Calculated properties

adsorbed Mo(OH)Cl₄ on silicon-terminated MoSi₂(101̄1) (hexagonal polymorph) by rev-vdW-DF2 (remark: the surface itself rearranges) -> shortest bond from adsorbate Mo to surface Si 2.56 Å, shortest bond from adsorbate Mo to surface Mo 3.12 Å, shortest bond from adsorbate Cl to surface Si 2.20 Å, shortest bond from adsorbate Cl to surface Mo 2.49 Å, shortest bond from adsorbate O to surface Si 1.74 Å, longest Mo-Cl bond length within the adsorbate 2.55 Å